Simulation summary

tetragonal BaMg4Ge3 in P4/mmm, crystal structure from r2SCAN | LAK + Boltzmann transport with a constant relaxation time (remark: the same calculation in r2SCAN missed its lab check on Hall coefficients for a constant mean free path; its Fermi surface is small, so slight doping could change this greatly; the mean Hall coefficient's sign depends on the scattering that is assumed) | ordinary weak-field Hall coefficient at 295 K (negative if electron-like) (field along a): 34.5 ×10⁻¹⁰ m³/C | ordinary weak-field Hall coefficient at 295 K (negative if electron-like) (field along c): -451 ×10⁻¹⁰ m³/C | ordinary weak-field Hall coefficient at 295 K (negative if electron-like) (averaged over directions): -127 ×10⁻¹⁰ m³/C
hexagonal LaCu2 in P6/mmm | RPBE + Boltzmann transport with electron-phonon scattering (remark: the same calculation in r2SCAN missed its lab check on Hall coefficients for a constant mean free path) | ordinary weak-field Hall coefficient at 295 K (negative if electron-like) (field along a): -0.437 ×10⁻¹⁰ m³/C | ordinary weak-field Hall coefficient at 295 K (negative if electron-like) (field along c): -0.910 ×10⁻¹⁰ m³/C | ordinary weak-field Hall coefficient at 295 K (negative if electron-like) (averaged over directions): -0.595 ×10⁻¹⁰ m³/C | phonon-limited Hall mobility at 295 K (from the means over directions): 3.1 cm²/(V s)
Mg2Hg in Pnma, r2SCAN structure, axes b < a < c | r2SCAN + Boltzmann transport with a constant mean free path (remark: this method missed its lab check; the mean Hall coefficient's sign depends on the scattering that is assumed; the bands' parts of the mean Hall coefficient nearly cancel, so unequal scattering could change even its sign) | ordinary weak-field Hall coefficient at 295 K (negative if electron-like) (field along a): 0.682 ×10⁻¹⁰ m³/C | ordinary weak-field Hall coefficient at 295 K (negative if electron-like) (field along b): -2.32 ×10⁻¹⁰ m³/C | ordinary weak-field Hall coefficient at 295 K (negative if electron-like) (field along c): 0.349 ×10⁻¹⁰ m³/C | ordinary weak-field Hall coefficient at 295 K (negative if electron-like) (averaged over directions): -0.431 ×10⁻¹⁰ m³/C
tetragonal Y2MgCu2 in P4/mbm, crystal structure from r2SCAN | LAK + Boltzmann transport with a constant mean free path (remark: the same calculation in r2SCAN missed its lab check; the mean Hall coefficient's sign depends on the scattering that is assumed) | ordinary weak-field Hall coefficient at 295 K (negative if electron-like) (field along a): -0.764 ×10⁻¹⁰ m³/C | ordinary weak-field Hall coefficient at 295 K (negative if electron-like) (field along c): 0.135 ×10⁻¹⁰ m³/C | ordinary weak-field Hall coefficient at 295 K (negative if electron-like) (averaged over directions): -0.464 ×10⁻¹⁰ m³/C
tetragonal MgGa in I41/a, crystal structure from r2SCAN | PBEsol + Boltzmann transport with a constant mean free path (remark: the same calculation in r2SCAN missed its lab check) | ordinary weak-field Hall coefficient at 295 K (negative if electron-like) (field along a): 0.911 ×10⁻¹⁰ m³/C | ordinary weak-field Hall coefficient at 295 K (negative if electron-like) (field along c): 2.75 ×10⁻¹⁰ m³/C | ordinary weak-field Hall coefficient at 295 K (negative if electron-like) (averaged over directions): 1.52 ×10⁻¹⁰ m³/C
tetragonal Pd5SnSi in P4/mmm, crystal structure from r2SCAN | r2SCAN+SOC + Boltzmann transport with a constant mean free path (remark: the same calculation in r2SCAN missed its lab check) | ordinary weak-field Hall coefficient at 295 K (negative if electron-like) (field along a): 4.04 ×10⁻¹⁰ m³/C | ordinary weak-field Hall coefficient at 295 K (negative if electron-like) (field along c): 3.88 ×10⁻¹⁰ m³/C | ordinary weak-field Hall coefficient at 295 K (negative if electron-like) (averaged over directions): 3.98 ×10⁻¹⁰ m³/C
tetragonal BaAu2Sn2 in P4/nmm, crystal structure from r2SCAN | r2SCAN+SOC + Boltzmann transport with a constant mean free path (remark: the same calculation in r2SCAN missed its lab check; so anisotropic that a polycrystal's value can lie far from the mean) | ordinary weak-field Hall coefficient at 295 K (negative if electron-like) (field along a): 4.83 ×10⁻¹⁰ m³/C | ordinary weak-field Hall coefficient at 295 K (negative if electron-like) (field along c): -2.15 ×10⁻¹⁰ m³/C | ordinary weak-field Hall coefficient at 295 K (negative if electron-like) (averaged over directions): 2.50 ×10⁻¹⁰ m³/C
cubic LiTl in Pm-3m, crystal structure from r2SCAN | r2SCAN+SOC + Boltzmann transport with a constant mean free path (remark: the same calculation in r2SCAN missed its lab check) | ordinary weak-field Hall coefficient at 295 K (negative if electron-like): -0.323 ×10⁻¹⁰ m³/C
half-Heusler MgPdSb, crystal structure from r2SCAN | PBEsol + Boltzmann transport with a constant mean free path (remark: the same calculation in r2SCAN missed its lab check) | ordinary weak-field Hall coefficient at 295 K (negative if electron-like): 2.26 ×10⁻¹⁰ m³/C
tetragonal KAu4Sn2 in I-4c2, crystal structure from r2SCAN | PBEsol + Boltzmann transport with a constant relaxation time (remark: the same calculation in r2SCAN missed its lab check on Hall coefficients for a constant mean free path) | ordinary weak-field Hall coefficient at 295 K (negative if electron-like) (field along a): -4.80 ×10⁻¹⁰ m³/C | ordinary weak-field Hall coefficient at 295 K (negative if electron-like) (field along c): 11.6 ×10⁻¹⁰ m³/C | ordinary weak-field Hall coefficient at 295 K (negative if electron-like) (averaged over directions): 0.679 ×10⁻¹⁰ m³/C
tetragonal BaPd2P4 in I4/mmm, crystal structure from r2SCAN | HSE06 + Boltzmann transport with a constant relaxation time (remark: the same calculation in r2SCAN missed its lab check on Hall coefficients for a constant mean free path) | ordinary weak-field Hall coefficient at 295 K (negative if electron-like) (field along a): -0.506 ×10⁻¹⁰ m³/C | ordinary weak-field Hall coefficient at 295 K (negative if electron-like) (field along c): 28.8 ×10⁻¹⁰ m³/C | ordinary weak-field Hall coefficient at 295 K (negative if electron-like) (averaged over directions): 9.26 ×10⁻¹⁰ m³/C
hexagonal close-packed sodium, crystal structure from r2SCAN | HSE06 + Boltzmann transport with a constant mean free path (remark: the same calculation in r2SCAN missed its lab check) | ordinary weak-field Hall coefficient at 295 K (negative if electron-like) (field along a): -2.35 ×10⁻¹⁰ m³/C | ordinary weak-field Hall coefficient at 295 K (negative if electron-like) (field along c): -2.35 ×10⁻¹⁰ m³/C | ordinary weak-field Hall coefficient at 295 K (negative if electron-like) (averaged over directions): -2.35 ×10⁻¹⁰ m³/C
tetragonal BaNb4O6 in P4/mmm, crystal structure from r2SCAN | HSE06 + Boltzmann transport with a constant relaxation time (remark: the same calculation in r2SCAN missed its lab check on Hall coefficients for a constant mean free path) | ordinary weak-field Hall coefficient at 295 K (negative if electron-like) (field along a): -5.53 ×10⁻¹⁰ m³/C | ordinary weak-field Hall coefficient at 295 K (negative if electron-like) (field along c): 2.27 ×10⁻¹⁰ m³/C | ordinary weak-field Hall coefficient at 295 K (negative if electron-like) (averaged over directions): -2.93 ×10⁻¹⁰ m³/C
hexagonal K2Ni12As7 in P-6, crystal structure from r2SCAN | r2SCAN + Boltzmann transport with a constant relaxation time (remark: this method missed its lab check on Hall coefficients for a constant mean free path; the mean Hall coefficient's sign depends on the scattering that is assumed; so anisotropic that a polycrystal's value can lie far from the mean) | ordinary weak-field Hall coefficient at 295 K (negative if electron-like) (field along a): -2.55 ×10⁻¹⁰ m³/C | ordinary weak-field Hall coefficient at 295 K (negative if electron-like) (field along c): 5.42 ×10⁻¹⁰ m³/C | ordinary weak-field Hall coefficient at 295 K (negative if electron-like) (averaged over directions): 0.109 ×10⁻¹⁰ m³/C
tetragonal ZrGeSb in P4/nmm, crystal structure from r2SCAN | r2SCAN+SOC + Boltzmann transport with a constant mean free path (remark: the same calculation in r2SCAN missed its lab check; a component's sign depends on the scattering that is assumed; so anisotropic that a polycrystal's value can lie far from the mean) | ordinary weak-field Hall coefficient at 295 K (negative if electron-like) (field along a): 3.01 ×10⁻¹⁰ m³/C | ordinary weak-field Hall coefficient at 295 K (negative if electron-like) (field along c): 4.20 ×10⁻¹⁰ m³/C | ordinary weak-field Hall coefficient at 295 K (negative if electron-like) (averaged over directions): 3.41 ×10⁻¹⁰ m³/C
cubic Ni3Si (trinickel silicide) in Pm-3m, crystal structure from r2SCAN | LAK + Boltzmann transport with a constant relaxation time (remark: the same calculation in r2SCAN missed its lab check on Hall coefficients for a constant mean free path; the mean Hall coefficient's sign depends on the scattering that is assumed) | ordinary weak-field Hall coefficient at 295 K (negative if electron-like): -6.06 ×10⁻¹⁰ m³/C
Hf3Ni4Ge4 in Immm, r2SCAN structure, axes a < b < c | r2SCAN+SOC + Boltzmann transport with a constant mean free path (remark: the same calculation in r2SCAN missed its lab check; so anisotropic that a polycrystal's value can lie far from the mean) | ordinary weak-field Hall coefficient at 295 K (negative if electron-like) (field along a): 7.12 ×10⁻¹⁰ m³/C | ordinary weak-field Hall coefficient at 295 K (negative if electron-like) (field along b): -12.9 ×10⁻¹⁰ m³/C | ordinary weak-field Hall coefficient at 295 K (negative if electron-like) (field along c): 31.3 ×10⁻¹⁰ m³/C | ordinary weak-field Hall coefficient at 295 K (negative if electron-like) (averaged over directions): 8.51 ×10⁻¹⁰ m³/C
MgGa2 in Pbam, r2SCAN structure, axes c < a < b | r2SCAN+SOC + Boltzmann transport with a constant mean free path (remark: the same calculation in r2SCAN missed its lab check; so anisotropic that a polycrystal's value can lie far from the mean) | ordinary weak-field Hall coefficient at 295 K (negative if electron-like) (field along a): 1.03 ×10⁻¹⁰ m³/C | ordinary weak-field Hall coefficient at 295 K (negative if electron-like) (field along b): -1.12 ×10⁻¹⁰ m³/C | ordinary weak-field Hall coefficient at 295 K (negative if electron-like) (field along c): 9.06 ×10⁻¹⁰ m³/C | ordinary weak-field Hall coefficient at 295 K (negative if electron-like) (averaged over directions): 2.99 ×10⁻¹⁰ m³/C
Zr2Ni3Si4 in Cmce, r2SCAN structure, axes a < c < b | PBEsol + Boltzmann transport with a constant mean free path (remark: the same calculation in r2SCAN missed its lab check; a component's sign depends on the scattering that is assumed; so anisotropic that a polycrystal's value can lie far from the mean) | ordinary weak-field Hall coefficient at 295 K (negative if electron-like) (field along a): 6.60 ×10⁻¹⁰ m³/C | ordinary weak-field Hall coefficient at 295 K (negative if electron-like) (field along b): 2.36 ×10⁻¹⁰ m³/C | ordinary weak-field Hall coefficient at 295 K (negative if electron-like) (field along c): -0.758 ×10⁻¹⁰ m³/C | ordinary weak-field Hall coefficient at 295 K (negative if electron-like) (averaged over directions): 2.73 ×10⁻¹⁰ m³/C
cubic Y4RuCd in F-43m, crystal structure from r2SCAN | r2SCAN+SOC + Boltzmann transport with a constant relaxation time (remark: the same calculation in r2SCAN missed its lab check on Hall coefficients for a constant mean free path) | ordinary weak-field Hall coefficient at 295 K (negative if electron-like): 4.83 ×10⁻¹⁰ m³/C
YPd in Cmcm, r2SCAN structure, axes a < c < b | r2SCAN + Boltzmann transport with a constant mean free path (remark: this method missed its lab check; the mean Hall coefficient's sign depends on the scattering that is assumed; the bands' parts of the mean Hall coefficient nearly cancel, so unequal scattering could change even its sign; so anisotropic that a polycrystal's value can lie far from the mean) | ordinary weak-field Hall coefficient at 295 K (negative if electron-like) (field along a): -0.375 ×10⁻¹⁰ m³/C | ordinary weak-field Hall coefficient at 295 K (negative if electron-like) (field along b): 0.317 ×10⁻¹⁰ m³/C | ordinary weak-field Hall coefficient at 295 K (negative if electron-like) (field along c): 0.208 ×10⁻¹⁰ m³/C | ordinary weak-field Hall coefficient at 295 K (negative if electron-like) (averaged over directions): 0.050 ×10⁻¹⁰ m³/C
rhombohedral Li5Sn2 in R-3m, crystal structure from r2SCAN | r2SCAN+SOC + Boltzmann transport with a constant mean free path (remark: the same calculation in r2SCAN missed its lab check) | ordinary weak-field Hall coefficient at 295 K (negative if electron-like) (field along a): 3.15 ×10⁻¹⁰ m³/C | ordinary weak-field Hall coefficient at 295 K (negative if electron-like) (field along c): 2.32 ×10⁻¹⁰ m³/C | ordinary weak-field Hall coefficient at 295 K (negative if electron-like) (averaged over directions): 2.87 ×10⁻¹⁰ m³/C
hexagonal LuNiAl in P-62m, crystal structure from r2SCAN | r2SCAN+SOC + Boltzmann transport with a constant mean free path (remark: the same calculation in r2SCAN missed its lab check; a component's sign depends on the scattering that is assumed; so anisotropic that a polycrystal's value can lie far from the mean) | ordinary weak-field Hall coefficient at 295 K (negative if electron-like) (field along a): 1.39 ×10⁻¹⁰ m³/C | ordinary weak-field Hall coefficient at 295 K (negative if electron-like) (field along c): -0.282 ×10⁻¹⁰ m³/C | ordinary weak-field Hall coefficient at 295 K (negative if electron-like) (averaged over directions): 0.831 ×10⁻¹⁰ m³/C
orthorhombic W2OsB2 in Pnnm, r2SCAN-optimized geometry with lattice parameters c < a < b | r2SCAN + Boltzmann transport with a constant relaxation time (remark: this method missed its lab check on Hall coefficients for a constant mean free path; the mean Hall coefficient's sign depends on the scattering that is assumed) | ordinary weak-field Hall coefficient at 295 K (negative if electron-like) (field along a): -0.708 ×10⁻¹⁰ m³/C | ordinary weak-field Hall coefficient at 295 K (negative if electron-like) (field along b): -0.752 ×10⁻¹⁰ m³/C | ordinary weak-field Hall coefficient at 295 K (negative if electron-like) (field along c): -0.563 ×10⁻¹⁰ m³/C | ordinary weak-field Hall coefficient at 295 K (negative if electron-like) (averaged over directions): -0.674 ×10⁻¹⁰ m³/C